* Co4 La3 Si4 (I4̄3m): GGA-PBEsol (remark: the magnetic order is undecided) largest local moment 0.24 μB, net magnetization 0.06 T, magnitude of the spin polarisation of the Fermi-level density of states 82 %, ferromagnetic stabilization energy relative to the lowest competing magnetic order 2 meV per magnetic atom
* Cr3 Mn1 V6 (P2₁/m), NM calculation: r²SCAN crystal density 7.01 g cm⁻³, cohesive energy (E_coh) 4.17 eV per atom, Fermi-level density of states 0.871 per eV per atom
* Ti2SnO6 (P-31m): r²SCAN E_f -2.79 eV per atom
* iridarsenite (iridium diarsenide): HSE hole Fermi surface complexity factor (HSE06) 2.9, HSE06 hole effective mass along the lightest direction 0.31 m₀, largest principal hole effective mass (HSE06) 0.57 m₀, minimum vertical separation between the two highest valence bands near the VBM (HSE06) 0.06 eV, assured HSE06 complexity factor for holes 1.3, assured HSE06 hole DOS effective mass 0.62 m₀
* Cu2 Hf1 Se3 (C2/m): r²SCAN crystal density 7.18 g cm⁻³, decomposition energy (negative if stable) 0 meV/atom, cohesive energy (E_coh) 4.48 eV per atom
* Zr2SiSb3 (P-4m2): r²SCAN shear modulus 62 GPa, modulus of elasticity in tension 154 GPa
* Sr4PtO6 (R-3c): r²SCAN E_f -2.49 eV per atom
* Au4 Ca1 Cd2 (I4/mmm): r²SCAN shear modulus 24 GPa, modulus of elasticity in tension 68 GPa
* ScAsTe (Pnma): r²SCAN compression modulus 73 GPa
* Ga7 Ni3 (Im3̄m): r²SCAN atomic volume 14.6 Å³/atom
* Cd1 Ge1 Te4 Tl2 (I4̄2m): HSE06+D3 total magnetic moment per atom 0.00 μ_B/atom
* K1 O6 Sr1 Ta2 (P4/mmm): r2SCAN+rVV10 E_f -3.14 eV per atom
* Cr2C (Pnnm): r²SCAN crystal elongation from the Wulff construction 1.01, flatness of the equilibrium crystal habit 1.01, percentage of total facet area from the dominant form in the equilibrium morphology 25 %, average surface energy γ_avg of the Wulff particle 2.48 J/m², formation energy E_f of 5 nm NPs 0.216 eV per atom, sphericity Ψ of the equilibrium particle shape 0.95
* S1 Si1 Y2(001) surface (I4₁/amd): r²SCAN work function φ 3.80 eV
* LiCl (P63mc), (10-10) surface: the study of adsorption in HSE06 (starting from r2SCAN's structures) HSE06 adsorption energy of H 2.28 eV
* Co2 Ti3 (P4/mmm): r²SCAN atomic volume 14.1 Å³/atom
* BaMg4Ge2 (Cmmm): GGA-PBEsol atomic volume 23.8 Å³/atom
* Cl4 Rb2 Te1 (P4/mmm), neutral vacancy on the tellurium sublattice, Te-rich limit: r2SCAN+rVV10 formation energy 1.46 eV
* La3 O10 Os2 (C2/m): r²SCAN shear modulus 57 GPa, modulus of elasticity in tension 150 GPa
* Cd1 Cu2 S2 Sn1 Te2 (Fmm2): derived from HSE06, and from the study of doping limits (r2SCAN, against HSE06's band edges) doping-limit window width 0.52 eV
* Ga1 Na1 P1 (C2/m): r2SCAN+rVV10 atomic volume 21.1 Å³/atom
* Rb2 Se2 (P6̄2m): HSE computed bandgap 1.87 eV
* MnNi6Ge (P4/mmm): r²SCAN shear modulus 91 GPa, modulus of elasticity in tension 238 GPa
* Cu2 La3(107) surface (I4/mmm): r²SCAN γ_surf 0.81 J/m²